| Crystal | System | Theory | Remark | Result |
|---|---|---|---|---|
| bare monoclinic HfO2(001) | C atom (bonded to 2 H, C and Zn) of intact adsorbed ZnEt2, coverage 0.95 per nm² | HSE06 ΔSCF on r²SCAN+rVV10 geometries | not checked against measurements; the surface is metastable, as it has a lower form | core-level C 1s binding-energy shift (relative to C bonded to 2 H, C and Zn in gaseous ZnEt2) -0.31 eV |
| α-cristobalite SiO2(101) surface with 4.9 single silanol groups per nm² | C atom (in C5H7CuO2; bonded to H and 2 C) of the adsorbed product of the step O-H* + Cu(acac)2 → O-Cu(acac)* + Hacac, coverage 0.61 per nm² | r²SCAN ΔSCF on r²SCAN+rVV10 geometries | not checked against measurements; the product may have lower forms | core-level C 1s binding-energy shift (relative to C bonded to 4 H in gaseous CH4) -0.62 eV; initial-state part of the C 1s shift (relative to C bonded to 4 H in gaseous CH4) 1.44 eV; final-state (screening) part of the C 1s shift (relative to C bonded to 4 H in gaseous CH4) -2.06 eV |